Computed values

[GGA-PBEsol] Al5P2Sb3 (space group Imm2) (remark: doubtful): average ε_∞ = 10.80, Tr(κ_L)/3 at room temperature = 23.53 W/(m K), Tr(κ_L)/3 at room temperature with zero isotopic mass variance = 23.93 W/(m K), direction-averaged n(0) = 3.286